Simulation summary

compound	space group	theory	G-modulus [GPa]	tensile modulus [GPa]	negative ratio of transverse to axial strain	D_calc [g/cm³]	modulus of hydrostatic compression [GPa]	universal anisotropic index	expt.
infinite-layer barium cuprate	-	r2SCAN meta-GGA	63.0	159	0.26	6.41	111	0.23	BaCuO2 (Im-3m): bulk modulus 114 GPa
ScRb2Si4O10F	I4/m	r2SCAN meta-GGA	43.5	111	0.27	3.17	79.6	1.2	-
GaPd2La	Pnma	r2SCAN meta-GGA	30.2	82.4	0.36	8.81	98.6	0.38	-
GaY2Si	Amm2	r2SCAN meta-GGA	61.9	149	0.20	5.02	82.4	0.26	-
holmium orthotantalate (HoTaO4)	C2/c	r2SCAN meta-GGA	79.9	207	0.30	9.39	169	0.32	-
copper(II) tantalate (CuTa2O6)	Immm	r2SCAN meta-GGA	113	287	0.27	8.14	204	0.96	-
ZrSc4N5	Immm	r2SCAN meta-GGA	174	414	0.19	4.93	224	0.00	-
La4GeAs2S	P2/m	r2SCAN+rVV10	41.7	104	0.25	5.85	69.9	0.93	-